Calculated properties

According to DFT-r2SCAN, an O atom (bonded to 2 In, 1 Ga and 1 Zn; 2.34 Å from the defect) at interstitial H (charge +1; as a hydroxyl; nearest metals Zn at 2.3 Å, Ga at 2.5 Å, Zn at 2.5 Å, In at 2.7 Å and Ga at 2.9 Å) in amorphous In-Ga-Zn oxide (In:Ga:Zn = 2:1:2) (remark: such values missed their lab check; a learned potential made the glass) has a C_Q(¹⁷O) of 2.25 MHz and a quadrupolar asymmetry of 0.80.

At the RPBE on r2SCAN geometries level, interstitial Ga (Ga_i) diffusion in HfC (hafnium(IV) carbide) (Fm-3m, no. 225) (remark: not checked against measurements) shows a migration barrier in all three dimensions of 1.81 eV and a solution energy at the highest saddle point, relative to bulk Ga of 8.76 eV.